| formula | theory | barrier [eV] | reaction energy [eV] |
|---|---|---|---|
| reaction F$_{2}$(HO)Si–OH + HF + HF → products | CCSD(T) at the basis limit | 0.066 | -0.359 |
| reaction of HF and CH3OH with H2Si in an H-capped Si4O4 ring | OrbMol (a learned potential, on PBE0 structures) | -0.078 | -0.405 |